{"formula": "Li2MnOSe", "sg": "No. 123", "xc": "r²SCAN+rVV10", "volume per atom [A^3/atom]": 13.4}